Simulation summary

Crystal, System, Theory, Principal ¹⁴N hyperfine value (smallest in size) [MHz], Principal ¹⁴N hyperfine value (middle in size) [MHz], Principal ¹⁴N hyperfine value (largest in size) [MHz], Core-polarization part of the isotropic ¹⁴N hyperfine coupling [MHz]
c-BN, "carbon–oxygen complex (C(N)–O(N)), charge +1, spin 1/2, about C1 symmetry, nucleus: N with 4 B at 1.54 to 1.59 Å, 2.6 Å from the atom with the most spin", HSE06, 1.52, 1.54, 12.1, -3.25